Within r2SCAN with spin–orbit coupling, conduction-band electrons in Ag2HgGeTe2S2 [C2] (remark: The undoped crystal's own electrons and holes change the coefficient by 10 μV/K or more up to 10¹⁸ per cm³ at 600 K and up to 10¹⁹ at 900 K, and the second set's often at heavier doping and lower temperature too. Those values hang on the gap, and on giving electrons and holes the same relaxation time. r2SCAN usually makes a gap too narrow. HSE06 gives these bands a gap of 0.75 eV) is found to have a Seebeck coefficient at 900 K (doping 1e+18 per cm³) of -170 μV/K, a Seebeck coefficient at 900 K (doping 1e+19 per cm³) of -200 μV/K and a Seebeck coefficient at 900 K (doping 1e+20 per cm³) of -141 μV/K.

Within HSE06 with spin–orbit coupling, conduction-band electrons in Hf2Ni2AlSb [I-42d] is found to have a Seebeck coefficient at 900 K (doping 1e+18 per cm³) of -258 μV/K, a Seebeck coefficient at 900 K (doping 1e+19 per cm³) of -364 μV/K, a Seebeck coefficient at 900 K (doping 1e+20 per cm³) of -270 μV/K and a Seebeck coefficient at 900 K (doping 1e+21 per cm³) of -106 μV/K.

P-type transport in Bi2Ge2Te5 [R3m] was studied in r2SCAN with spin–orbit coupling (remark: The undoped crystal's own electrons and holes change the coefficient by 10 μV/K or more up to 10¹⁹ per cm³ at 300 K, up to 10²⁰ at 600 K and up to 10²⁰ at 900 K, and the second set's often at heavier doping and lower temperature too. Those values, of which some even have their sign reversed, hang on the overlap, and on giving electrons and holes the same relaxation time. r2SCAN can close a real gap. HSE06 gives these bands no gap), where its Seebeck coefficient at 900 K (doping 1e+18 per cm³) equals -26 μV/K, its Seebeck coefficient at 900 K (doping 1e+19 per cm³) equals -23 μV/K, its Seebeck coefficient at 900 K (doping 1e+20 per cm³) equals 5 μV/K and its Seebeck coefficient at 900 K (doping 1e+21 per cm³) equals 53 μV/K.

Within HSE06 with spin–orbit coupling, p-type transport in ScSbSe3 [R3m] is found to have a Seebeck coefficient at 900 K (doping 1e+18 per cm³) of 562 μV/K, a Seebeck coefficient at 900 K (doping 1e+19 per cm³) of 385 μV/K, a Seebeck coefficient at 900 K (doping 1e+20 per cm³) of 198 μV/K and a Seebeck coefficient at 900 K (doping 1e+21 per cm³) of 54 μV/K.

Within r2SCAN with spin–orbit coupling, conduction-band electrons in ZnO [P63mc] is found to have a Seebeck coefficient at 900 K (doping 1e+18 per cm³) of -434 μV/K, a Seebeck coefficient at 900 K (doping 1e+19 per cm³) of -246 μV/K and a Seebeck coefficient at 900 K (doping 1e+20 per cm³) of -98 μV/K.

P-type transport in CaZnSi3O8 [P-1] was studied in r2SCAN with spin–orbit coupling (remark: The holes are so heavy that they may hop rather than move in bands, which the calculation assumes), where its Seebeck coefficient at 900 K (doping 1e+18 per cm³) equals 796 μV/K, its Seebeck coefficient at 900 K (doping 1e+19 per cm³) equals 598 μV/K, its Seebeck coefficient at 900 K (doping 1e+20 per cm³) equals 399 μV/K and its Seebeck coefficient at 900 K (doping 1e+21 per cm³) equals 198 μV/K.

Conduction-band electrons in NaInO2 [R-3m] was studied in HSE06 with spin–orbit coupling, where its Seebeck coefficient at 900 K (doping 1e+18 per cm³) equals -485 μV/K, its Seebeck coefficient at 900 K (doping 1e+19 per cm³) equals -290 μV/K and its Seebeck coefficient at 900 K (doping 1e+20 per cm³) equals -119 μV/K.

Within HSE06 with spin–orbit coupling, conduction-band electrons in Sr3CrN3 [P63/m] is found to have a Seebeck coefficient at 900 K (doping 1e+18 per cm³) of -12 μV/K, a Seebeck coefficient at 900 K (doping 1e+19 per cm³) of -12 μV/K, a Seebeck coefficient at 900 K (doping 1e+20 per cm³) of -12 μV/K and a Seebeck coefficient at 900 K (doping 1e+21 per cm³) of -2 μV/K.

Within r2SCAN with spin–orbit coupling, conduction-band electrons in ZrSi2O6 [C2/c] (remark: The electrons are so heavy that they may hop rather than move in bands, which the calculation assumes) is found to have a Seebeck coefficient at 900 K (doping 1e+18 per cm³) of -847 μV/K, a Seebeck coefficient at 900 K (doping 1e+19 per cm³) of -649 μV/K, a Seebeck coefficient at 900 K (doping 1e+20 per cm³) of -450 μV/K and a Seebeck coefficient at 900 K (doping 1e+21 per cm³) of -251 μV/K.

Conduction-band electrons in IrSbP [P21/c] was studied in HSE06 with spin–orbit coupling, where its Seebeck coefficient at 900 K (doping 1e+18 per cm³) equals -773 μV/K, its Seebeck coefficient at 900 K (doping 1e+19 per cm³) equals -588 μV/K, its Seebeck coefficient at 900 K (doping 1e+20 per cm³) equals -391 μV/K and its Seebeck coefficient at 900 K (doping 1e+21 per cm³) equals -200 μV/K.

Within r2SCAN with spin–orbit coupling, electrons in BaAg2SiSe2S2 [C2] is found to have a Seebeck coefficient at 900 K (doping 1e+18 per cm³) of -495 μV/K, a Seebeck coefficient at 900 K (doping 1e+19 per cm³) of -304 μV/K and a Seebeck coefficient at 900 K (doping 1e+20 per cm³) of -150 μV/K.

Within HSE06 with spin–orbit coupling, electrons in La2ZnPdO6 [P21/c] is found to have a Seebeck coefficient at 900 K (doping 1e+18 per cm³) of -740 μV/K, a Seebeck coefficient at 900 K (doping 1e+19 per cm³) of -541 μV/K, a Seebeck coefficient at 900 K (doping 1e+20 per cm³) of -344 μV/K and a Seebeck coefficient at 900 K (doping 1e+21 per cm³) of -156 μV/K.

Within HSE06 with spin–orbit coupling, conduction-band electrons in Sr2CaSe3 [P-3m1] is found to have a Seebeck coefficient at 900 K (doping 1e+18 per cm³) of -630 μV/K, a Seebeck coefficient at 900 K (doping 1e+19 per cm³) of -432 μV/K, a Seebeck coefficient at 900 K (doping 1e+20 per cm³) of -239 μV/K and a Seebeck coefficient at 900 K (doping 1e+21 per cm³) of -82 μV/K.

Within HSE06 with spin–orbit coupling, holes in Ag4P2S7 [C2/c] is found to have a Seebeck coefficient at 900 K (doping 1e+18 per cm³) of 709 μV/K, a Seebeck coefficient at 900 K (doping 1e+19 per cm³) of 510 μV/K, a Seebeck coefficient at 900 K (doping 1e+20 per cm³) of 313 μV/K and a Seebeck coefficient at 900 K (doping 1e+21 per cm³) of 120 μV/K.

Within HSE06 with spin–orbit coupling, electrons in Ba3SrGe2 [Ibam] is found to have a Seebeck coefficient at 900 K (doping 1e+18 per cm³) of -63 μV/K, a Seebeck coefficient at 900 K (doping 1e+19 per cm³) of -159 μV/K, a Seebeck coefficient at 900 K (doping 1e+20 per cm³) of -155 μV/K and a Seebeck coefficient at 900 K (doping 1e+21 per cm³) of -100 μV/K.

Conduction-band electrons in YScO3 [Ibca] was studied in HSE06 with spin–orbit coupling, where its Seebeck coefficient at 900 K (doping 1e+18 per cm³) equals -609 μV/K, its Seebeck coefficient at 900 K (doping 1e+19 per cm³) equals -412 μV/K, its Seebeck coefficient at 900 K (doping 1e+20 per cm³) equals -224 μV/K and its Seebeck coefficient at 900 K (doping 1e+21 per cm³) equals -84 μV/K.